We ran SevenNet-0 (machine-learned potential) on BiNS2U2 in P-4m2 and found that its average volume per atom is 19.8 Å³ per atom.
We ran MACE-MPA-0 (machine-learned potential) on O6Sn2Ti in P-31m and found that its bulk modulus B is 171 GPa.
When Pd5Ni4 in Immm (+2% uniaxial strain along [100]) is calculated with r²SCAN, the average volume per atom is 13.4 Å³ per atom.
We ran PBEsol on Al13C2 in R-3m and found that its ΔEf is 0.29 eV/atom.
When Co2NiO6Ti in R3 is calculated with HSE06, the ΔEf is -1.88 eV/atom.
When Sc2PtGa in P4/mmm is calculated with r²SCAN (remark: doubtful: differences from other cells or methods may come from unequal k-meshes, smearings or other settings), the G_Hill is 46.47 GPa, the polycrystalline Young's modulus (Hill) is 122.2 GPa, the elastic tensor component C11 is 153.3 GPa, the elastic tensor component C12 is 107.9 GPa, the elastic tensor component C13 is 82.42 GPa and the elastic tensor component C33 is 144.0 GPa.
When HfPb2S4 in Pbam is calculated with GLLB-SC (remark: doubtful), the effective mass of electrons is 0.62 m₀.
We ran PET-OMat-S (machine-learned potential) on CoIr9Ru2 in P4/mmm and found that its average volume per atom is 14.1 Å³ per atom.